Computed values

Ta2PdSe6 (tantalum palladium selenide) in C2/m was studied in rVV10, where its near-Fermi-level density of states (DOS, window half-width ≈ 0.4 eV) equals 0.198 states/eV per atom. Within DFT-HSE06, TaPdCu4 in F-43m is found to have a near-Fermi-level density of states (DOS, window half-width ≈ 0.4 eV) of 0.365 states/eV per atom.